[GLLB-SC] Ba2CdN2 (I4/mmm), uniaxial strain ε = +1% along [110] (remark: doubtful): conduction-band effective mass = 0.66 m₀
[HSE] CuAgSbO3 (Pc), in the CuAgBiO3 lattice: conduction-band effective mass = 1.25 m₀
[HSE] orthorhombic tridymite (SiO2) (C222_1), [001], [100] shear strain component = +5.4%: conduction-band effective mass = 0.56 m₀; vs experimental value: SiO2 (amorphous): electron mass = 0.5 m_e (film, tunnelling effective mass, thermally grown thin oxide, Fowler-Nordheim tunnelling)
[DFT-LDA] C7H6IN3O4S2 (P1) (remark: doubtful): conduction-band effective mass = 4.58 m₀
[HSE] CsAgZnSe2 (Cmme): conduction-band effective mass = 0.26 m₀
[HLE16] BeCd3S2Se2 (R3m), in the BeZn3S2Se2 lattice: conduction-band effective mass = 0.26 m₀
[GGA-PBEsol] YCuF6 (R-3m) (remark: doubtful: the gap is so narrow that the bands may be inverted): conduction-band effective mass = 0.92 m₀
[MS-PBEl] SbVO4 (I4_1/a): conduction-band effective mass = 0.88 m₀
[HSE] RbNiO6I (P312) (remark: doubtful): conduction-band effective mass = 2.76 m₀
[HSE06+D3] BiInS3 (R3m), on the lattice of BiInSe3: conduction-band effective mass = 0.27 m₀
[GGA-PBEsol] Mg3SnSi2O8 (C2/m), +2% biaxial strain in the (100) plane, other dimensions held: conduction-band effective mass = 2.42 m₀
[rev-vdW-DF2] Bi2Ge3O9 (P6_3/m), under biaxial strain of -3.6% in the (11-20) plane: conduction-band effective mass = 0.97 m₀
[r2SCAN+D4] In2SeS (P-6m2), under biaxial strain of -1% in the (0001) plane: conduction-band effective mass = 0.17 m₀
[HSE06+D3(BJ)] C24H20ClNO2Te2 (P-1) (remark: doubtful): conduction-band effective mass = 7.03 m₀
[DFT-LDA] SrIn2O4 (I4/mmm): conduction-band effective mass = 0.22 m₀
[HSE] GaAl2P2As (P3m1): conduction-band effective mass = 0.38 m₀
[HSE] Na4TeO5 (I4), under biaxial strain of +0.5% in the (110) plane: conduction-band effective mass = 0.48 m₀
[r2SCAN+rVV10] TlNbOBr4 (C2): conduction-band effective mass = 0.93 m₀
[AK13] KBaP (F-43m), under biaxial strain of -1.2% in the (110) plane (remark: doubtful): conduction-band effective mass = 1.40 m₀
[GGA-PBEsol] Mg2ZrPbO6 (R3), +2% biaxial strain in the (0001) plane: conduction-band effective mass = 0.49 m₀
[GGA-PBEsol] K2SrPbI6 (Fm-3m): conduction-band effective mass = 0.31 m₀
[LAK] Rb2CaBr4 (I4/mmm): conduction-band effective mass = 0.40 m₀
[r²SCAN] KIrTe2 (P-3m1): conduction-band effective mass = 0.30 m₀
[DFT-LDA] Cd3STe2 (Imm2): conduction-band effective mass = 0.05 m₀
[WC] LaTlS2 (R-3m), in the LaTlSe2 lattice: conduction-band effective mass = 1.28 m₀
[GGA-PBEsol] SrCu2O2 (I4_1/amd), +2% biaxial strain in (100), no Poisson relaxation: conduction-band effective mass = 1.31 m₀
[DFT-LDA] Rb2ZnSnTe4 (I-42m), uniaxial strain ε = -1% along [001]: conduction-band effective mass = 0.32 m₀
[GGA-PBEsol] Ca2AuO2Cl (R-3m), under biaxial strain of +1% in the (0001) plane: conduction-band effective mass = 0.55 m₀
[TASK] Kr (P6_3/mmc), +2% strain along [1-100], no Poisson relaxation: conduction-band effective mass = 0.54 m₀; vs experimental value: unstrained Kr (solid, Fm-3m): electron mass = 0.5 m_e (from Wannier series of methyl iodide impurity, impurity absorption spectra)
[r²SCAN] Rb2LaBiS4 (P2/m): conduction-band effective mass = 0.43 m₀
[HSE] RuAsSe (P2_1) (remark: doubtful): conduction-band effective mass = 2.11 m₀
[GGA-PBEsol] 33R-SiC (R3m), under biaxial strain of -2.4% in the (10-10) plane (remark: doubtful: the result may have an error that comes from the set-up or the analysis): conduction-band effective mass = 0.43 m₀; vs experimental value: unstrained SiC (α, P63mc): electron mass = 0.6 m_e (averaged effective mass)